When AgAu4Ge (space group Amm2, orthorhombic) is calculated with r2SCAN, the unscreened plasma energy of the conduction electrons is 6.51 eV, the lowest unscreened intraband plasma energy over electric-field directions is 5.98 eV, the localized surface plasmon resonance quality factor −ε1/ε2 at 633 nm is 1.1, the αs (opaque sample) is 25 %, the fraction of daylight transmitted by a 10-nm-thick film is 27 % and the energy width ΔE of the hyperbolic window is 0.00 eV.
When LaAg9Zn3 (space group C2/m) is calculated with r2SCAN, the unscreened plasma energy of the conduction electrons is 5.01 eV, the lowest unscreened intraband plasma energy over electric-field directions is 4.74 eV, the first (lowest) plasmon energy is 7.91 eV, the localized surface plasmon resonance quality factor −ε1/ε2 at 633 nm is 1.4, the αs (opaque sample) is 25 % and the fraction of daylight transmitted by a 10-nm-thick film is 35 %.
When WMn5 (space group F-43m) is calculated with r2SCAN, the unscreened plasma energy of the conduction electrons is 2.57 eV, the first (lowest) plasmon energy is 10.51 eV, the localized surface plasmon resonance quality factor −ε1/ε2 at 633 nm is 0.01, the αs (opaque sample) is 37 %, the fraction of daylight transmitted by a 10-nm-thick film is 13 % and the mean ε2 over 800–2500 nm (interband only, no Drude term) is 53.
When BaMgCu2 (space group R-3m, rhombohedral) is calculated with r2SCAN, the unscreened plasma energy of the conduction electrons is 4.86 eV, the lowest unscreened intraband plasma energy over electric-field directions is 3.48 eV, the first (lowest) plasmon energy is 8.01 eV, the localized surface plasmon resonance quality factor −ε1/ε2 at 633 nm is 1.2, the αs (opaque sample) is 36 % and the fraction of daylight transmitted by a 10-nm-thick film is 52 %.
We ran r2SCAN on Y4MgAl3 (space group P4/mmm) and found that its unscreened plasma energy of the conduction electrons is 3.30 eV, its first (lowest) plasmon energy is 13.14 eV, its localized surface plasmon resonance quality factor −ε1/ε2 at 633 nm is 0.06, its αs (opaque sample) is 44 %, its fraction of daylight transmitted by a 10-nm-thick film is 19 % and its energy width ΔE of the hyperbolic window is 0.00 eV.
We ran r2SCAN on Y4AlGe8 (space group Pmm2, orthorhombic) and found that its unscreened plasma energy of the conduction electrons is 3.34 eV, its lowest unscreened intraband plasma energy over electric-field directions is 1.50 eV, its first (lowest) plasmon energy is 15.59 eV, its localized surface plasmon resonance quality factor −ε1/ε2 at 633 nm is 0.31, its αs (opaque sample) is 36 % and its fraction of daylight transmitted by a 10-nm-thick film is 23 %.
When TaNb5Ru6 (space group Cmmm, orthorhombic) is calculated with r2SCAN, the unscreened plasma energy of the conduction electrons is 5.41 eV, the lowest unscreened intraband plasma energy over electric-field directions is 5.15 eV, the first (lowest) plasmon energy is 10.50 eV, the αs (opaque sample) is 38 %, the fraction of daylight transmitted by a 10-nm-thick film is 15 % and the energy width ΔE of the hyperbolic window is 0.00 eV.
We ran r2SCAN on LiAu6In (space group P-6m2, hexagonal) and found that its unscreened plasma energy of the conduction electrons is 6.99 eV, its lowest unscreened intraband plasma energy over electric-field directions is 6.71 eV, its localized surface plasmon resonance quality factor −ε1/ε2 at 633 nm is 2.1, its αs (opaque sample) is 22 %, its fraction of daylight transmitted by a 10-nm-thick film is 42 % and its energy width ΔE of the hyperbolic window is 0.00 eV.
We ran r2SCAN on CuZnAl2 (space group R-3m) and found that its unscreened plasma energy of the conduction electrons is 7.91 eV, its lowest unscreened intraband plasma energy over electric-field directions is 5.98 eV, its first (lowest) plasmon energy is 15.43 eV, its localized surface plasmon resonance quality factor −ε1/ε2 at 633 nm is 0.85, its αs (opaque sample) is 20 % and its fraction of daylight transmitted by a 10-nm-thick film is 14 %.
We ran r2SCAN on CoIn3 (space group P42/mnm) and found that its unscreened plasma energy of the conduction electrons is 2.25 eV, its lowest unscreened intraband plasma energy over electric-field directions is 2.17 eV, its first (lowest) plasmon energy is 12.13 eV, its αs (opaque sample) is 46 %, its fraction of daylight transmitted by a 10-nm-thick film is 15 % and its energy width ΔE of the hyperbolic window is 0.00 eV.
We ran r2SCAN on SrLaAu (space group Cmcm, orthorhombic) and found that its unscreened plasma energy of the conduction electrons is 3.09 eV, its lowest unscreened intraband plasma energy over electric-field directions is 2.49 eV, its first (lowest) plasmon energy is 9.51 eV, its localized surface plasmon resonance quality factor −ε1/ε2 at 633 nm is 0.67, its αs (opaque sample) is 37 % and its fraction of daylight transmitted by a 10-nm-thick film is 37 %.
We ran r2SCAN on Ba3Zn2Sn2 (space group C2/m, monoclinic) and found that its unscreened plasma energy of the conduction electrons is 1.99 eV, its lowest unscreened intraband plasma energy over electric-field directions is 1.57 eV, its first (lowest) plasmon energy is 9.80 eV, its αs (opaque sample) is 55 %, its fraction of daylight transmitted by a 10-nm-thick film is 33 % and its energy width ΔE of the hyperbolic window is 0.00 eV.
When Fe5GaAl2 (space group I4/mmm) is calculated with r2SCAN, the unscreened plasma energy of the conduction electrons is 4.86 eV, the lowest unscreened intraband plasma energy over electric-field directions is 4.69 eV, the first (lowest) plasmon energy is 18.33 eV, the localized surface plasmon resonance quality factor −ε1/ε2 at 633 nm is 0.11, the αs (opaque sample) is 40 % and the fraction of daylight transmitted by a 10-nm-thick film is 28 %.
We ran r2SCAN on MoCrGaC (space group P63mc, hexagonal) and found that its unscreened plasma energy of the conduction electrons is 2.56 eV, its lowest unscreened intraband plasma energy over electric-field directions is 1.07 eV, its first (lowest) plasmon energy is 19.93 eV, its αs (opaque sample) is 45 %, its fraction of daylight transmitted by a 10-nm-thick film is 24 % and its energy width ΔE of the hyperbolic window is 0.00 eV.
We ran r2SCAN on Hf2NbSi2 (space group P4/mbm, tetragonal) and found that its unscreened plasma energy of the conduction electrons is 3.69 eV, its lowest unscreened intraband plasma energy over electric-field directions is 3.41 eV, its first (lowest) plasmon energy is 18.82 eV, its αs (opaque sample) is 47 %, its fraction of daylight transmitted by a 10-nm-thick film is 27 % and its energy width ΔE of the hyperbolic window is 0.00 eV.
We ran r2SCAN on Ba3RhPt6B2 (space group R-3m, rhombohedral) and found that its unscreened plasma energy of the conduction electrons is 2.89 eV, its lowest unscreened intraband plasma energy over electric-field directions is 2.53 eV, its first (lowest) plasmon energy is 16.63 eV, its localized surface plasmon resonance quality factor −ε1/ε2 at 633 nm is 0.01, its αs (opaque sample) is 44 % and its fraction of daylight transmitted by a 10-nm-thick film is 29 %.
We ran r2SCAN on Sr5Pt2Sn (space group I4/mcm, tetragonal) and found that its unscreened plasma energy of the conduction electrons is 1.83 eV, its lowest unscreened intraband plasma energy over electric-field directions is 1.77 eV, its first (lowest) plasmon energy is 9.61 eV, its αs (opaque sample) is 53 %, its fraction of daylight transmitted by a 10-nm-thick film is 35 % and its energy width ΔE of the hyperbolic window is 0.00 eV.
We ran r2SCAN on MgRuGa2 (space group Cmcm, orthorhombic) and found that its unscreened plasma energy of the conduction electrons is 3.88 eV, its lowest unscreened intraband plasma energy over electric-field directions is 2.51 eV, its first (lowest) plasmon energy is 16.85 eV, its localized surface plasmon resonance quality factor −ε1/ε2 at 633 nm is 0.18, its αs (opaque sample) is 44 % and its fraction of daylight transmitted by a 10-nm-thick film is 32 %.
We ran r2SCAN on La2CuN2 (space group I4/mmm, tetragonal) and found that its unscreened plasma energy of the conduction electrons is 3.93 eV, its lowest unscreened intraband plasma energy over electric-field directions is 3.55 eV, its first (lowest) plasmon energy is 1.49 eV, its width of the transparent region above the plasmon frequency is 0.00 eV, its αs (opaque sample) is 62 % and its fraction of daylight transmitted by a 10-nm-thick film is 60 %.
When CaAuGe2 (space group Cmcm) is calculated with r2SCAN, the unscreened plasma energy of the conduction electrons is 4.44 eV, the lowest unscreened intraband plasma energy over electric-field directions is 2.04 eV, the first (lowest) plasmon energy is 13.42 eV, the αs (opaque sample) is 42 %, the fraction of daylight transmitted by a 10-nm-thick film is 36 % and the energy width ΔE of the hyperbolic window is 0.00 eV.
When PtAg3 (space group C2/m, monoclinic) is calculated with r2SCAN, the unscreened plasma energy of the conduction electrons is 6.68 eV, the lowest unscreened intraband plasma energy over electric-field directions is 6.22 eV, the localized surface plasmon resonance quality factor −ε1/ε2 at 633 nm is 0.55, the αs (opaque sample) is 32 %, the fraction of daylight transmitted by a 10-nm-thick film is 32 % and the energy width ΔE of the hyperbolic window is 0.00 eV.
When Y3Zn9Sn2 (space group Immm, orthorhombic) is calculated with r2SCAN, the unscreened plasma energy of the conduction electrons is 4.02 eV, the lowest unscreened intraband plasma energy over electric-field directions is 3.43 eV, the first (lowest) plasmon energy is 13.45 eV, the localized surface plasmon resonance quality factor −ε1/ε2 at 633 nm is 0.15, the αs (opaque sample) is 38 % and the fraction of daylight transmitted by a 10-nm-thick film is 22 %.
When Sc4PTe2Se (space group P2/m, monoclinic) is calculated with r2SCAN, the unscreened plasma energy of the conduction electrons is 3.00 eV, the lowest unscreened intraband plasma energy over electric-field directions is 2.02 eV, the first (lowest) plasmon energy is 17.37 eV, the αs (opaque sample) is 59 %, the fraction of daylight transmitted by a 10-nm-thick film is 51 % and the energy width ΔE of the hyperbolic window is 0.53 eV.
When La2RuRh3Sb4 (space group P-4m2) is calculated with r2SCAN, the unscreened plasma energy of the conduction electrons is 3.31 eV, the lowest unscreened intraband plasma energy over electric-field directions is 2.12 eV, the first (lowest) plasmon energy is 15.60 eV, the localized surface plasmon resonance quality factor −ε1/ε2 at 633 nm is 0.00, the αs (opaque sample) is 49 % and the fraction of daylight transmitted by a 10-nm-thick film is 31 %.